Computed values

formula & symmetry & method & formation energy per atom [eV atom⁻¹] \\
\hline
tetragonal PbCd$_{2}$S$_{2}$Te & I$\bar{4}$m2 & SevenNet-l3i5 (machine-learned potential) & -0.5 \\